Simulation summary

Task: estimate the PBE0@PBE result for AlGaPAs [P4̄m2].
Answer: computed band gap 2.45 eV

Task: estimate the PET-OMAD-S (machine-learned potential) result for Ca₃LaGe₈ [P4̄m2] (-0.5% equibiaxial strain in (100)).
Answer: volume 22.9 Å³/atom

Task: estimate the GFN1-xTB (tight binding) result for CSi₃ [P3m1] (+5.4% shear deformation between [0001] and [11̄00]).
Answer: density of states within about 0.2 eV of the Fermi level 0.052 states/eV per atom, energy relative to the unstrained cell 7.638 meV/atom and shear stress 2.753 GPa

Q: What does AM05 give for lanthanum copper oxyselenide [P4/nmm] (-1% equibiaxial strain in (110))?
A: The computed smallest direct gap is 1.662 eV.
As measured, unstrained LaCuOSe (P4/nmm) has a band gap of 2.8 eV (direct).

Q: What does DFT-PBE give for In₂AlP₃ [P3̄m1] (remark: doubtful: it includes the strain energy of another functional's geometry)?
A: The energy of formation is -0.10 eV/atom.

Q: What does SevenNet-l3i5 (machine-learned potential) give for WMoAl₁₀ [P312]?
A: The lowest optical phonon at the zone centre (negative if imaginary) is 76.94 cm⁻¹.

Task: estimate the DFT-PBEsol result for gallium mononitride (ε_biax = +3% in the (112̄0) plane, all other strains zero) (remark: doubtful).
Answer: mean in-plane stress, positive in tension 11.91 GPa

Task: estimate the revTPSS result for D022 VNi₃ (pressurized to 8 GPa).
Answer: density of states within about 0.2 eV of the Fermi level 0.653 states/eV per atom and mean Fermi velocity 2.774 10⁵ m/s

Task: estimate the DFT-PBEsol result for Li₃Ru₃PdO₈ [R3̄m] (with the lattice vectors of Li₃Fe₃PdO₈).
Answer: net moment 0.20 μB/atom

Q: What does SevenNet-0 (machine-learned potential) give for Mg4GeSnO8 [P3m1] (remark: without LO-TO splitting)?
A: The top optical phonon is 709 cm-1.

Q: What does DFT-PBEsol give for silicon(IV) oxide [Ima2] (-0.8% equibiaxial strain in (001))?
A: The energy relative to the unstrained cell is 1.047 meV/atom and the mean in-plane stress, positive in tension is -0.822 GPa.

Q: What does PET-OMAD-S+D3(BJ) (machine-learned potential) give for alpha-cadmium indium selenide (+6.75% shear deformation between [110] and [001])?
A: The energy relative to the unstrained cell is 8.912 meV/atom and the shear stress is 1.573 GPa.